Compound, Symmetry, Method, Result
In₆MgSc₅, "Immm, No. 71", r²SCAN, stiffness coefficient c11 124 GPa; stiffness coefficient c12 51.3 GPa; stiffness coefficient c13 29.7 GPa; stiffness coefficient c22 109 GPa; stiffness coefficient c23 53.4 GPa; stiffness coefficient c33 122 GPa
Fe₂SrC₂, "I4/mmm, No. 139", r²SCAN, stiffness coefficient c11 259 GPa; stiffness coefficient c12 54.5 GPa; stiffness coefficient c13 37.7 GPa; stiffness coefficient c33 177 GPa; stiffness coefficient c44 35.5 GPa; stiffness coefficient c66 133 GPa
Pb₂HF₁₀P, "P1̄, No. 2", r2SCAN+rVV10, stiffness coefficient c24 2.0 GPa; stiffness coefficient c25 1.9 GPa; stiffness coefficient c26 8.4 GPa; stiffness coefficient c34 -0.8 GPa; stiffness coefficient c35 3.9 GPa; stiffness coefficient c36 -2.1 GPa
ZnAs, P-1, r²SCAN, stiffness coefficient c24 0.4 GPa; stiffness coefficient c25 4.1 GPa; stiffness coefficient c26 2.6 GPa; stiffness coefficient c34 -4.3 GPa; stiffness coefficient c35 12.1 GPa; stiffness coefficient c36 7.2 GPa
Ir₃Cr₂B₅, "Imm2, No. 44", r²SCAN, stiffness coefficient c44 211 GPa; stiffness coefficient c55 117 GPa; stiffness coefficient c66 146 GPa
CaNi2SiP, P4/nmm, r²SCAN, stiffness coefficient c11 226 GPa; stiffness coefficient c12 56.4 GPa; stiffness coefficient c13 102 GPa; stiffness coefficient c33 208 GPa; stiffness coefficient c44 85.3 GPa; stiffness coefficient c66 56.0 GPa
manganese thiophosphate (MnPS₃), "R3̄, No. 148", r2SCAN+rVV10, stiffness coefficient c11 111 GPa; stiffness coefficient c12 33.4 GPa; stiffness coefficient c13 7.5 GPa; stiffness coefficient c33 32.1 GPa; stiffness coefficient c44 8.3 GPa; stiffness coefficient c14 -0.2 GPa
TaCuCa₂O₆, "P2₁/m, No. 11", r²SCAN, stiffness coefficient c46 4.9 GPa
Ga₂SiSe, "I4̄2d, No. 122", r²SCAN, stiffness coefficient c11 97.9 GPa; stiffness coefficient c12 48.7 GPa; stiffness coefficient c13 44.8 GPa; stiffness coefficient c33 102 GPa; stiffness coefficient c44 47.3 GPa; stiffness coefficient c66 50.2 GPa
CuGe₁₂Si₁₆P₃, "P1, No. 1", r²SCAN, stiffness coefficient c44 57.8 GPa; stiffness coefficient c55 65.5 GPa; stiffness coefficient c66 56.7 GPa; stiffness coefficient c14 -1.9 GPa; stiffness coefficient c15 -2.7 GPa; stiffness coefficient c16 -13.2 GPa
PtNiW, "Imm2, No. 44", r²SCAN, stiffness coefficient c11 515 GPa; stiffness coefficient c12 232 GPa; stiffness coefficient c13 143 GPa; stiffness coefficient c22 389 GPa; stiffness coefficient c23 257 GPa; stiffness coefficient c33 504 GPa
Ga₄MnO₈, "C2/m, No. 12", r2SCAN+U, stiffness coefficient c11 190 GPa; stiffness coefficient c12 122 GPa; stiffness coefficient c13 123 GPa; stiffness coefficient c22 384 GPa; stiffness coefficient c23 104 GPa; stiffness coefficient c33 321 GPa
ordered Ba₀.₅Sr₀.₅AgSF, "P4mm, No. 99", r²SCAN, stiffness coefficient c11 112 GPa; stiffness coefficient c12 33.8 GPa; stiffness coefficient c13 46.0 GPa; stiffness coefficient c33 77.8 GPa; stiffness coefficient c44 31.7 GPa; stiffness coefficient c66 24.6 GPa
C₂₀H₁₄N₄O₄, "P1̄, No. 2", r2SCAN+rVV10, stiffness coefficient c24 10.5 GPa; stiffness coefficient c25 0.1 GPa; stiffness coefficient c26 -7.3 GPa; stiffness coefficient c34 5.8 GPa; stiffness coefficient c35 -0.1 GPa; stiffness coefficient c36 -2.7 GPa
Ru₂Eu₅O₁₂, "C2/m, No. 12", r²SCAN, stiffness coefficient c11 265 GPa; stiffness coefficient c12 84.7 GPa; stiffness coefficient c13 110 GPa; stiffness coefficient c22 240 GPa; stiffness coefficient c23 99.6 GPa; stiffness coefficient c33 218 GPa
Fe2Ni3Pt2, C2/m, r²SCAN, stiffness coefficient c44 122 GPa; stiffness coefficient c55 71.2 GPa; stiffness coefficient c66 89.6 GPa; stiffness coefficient c15 -17.2 GPa; stiffness coefficient c25 -11.7 GPa; stiffness coefficient c35 19.0 GPa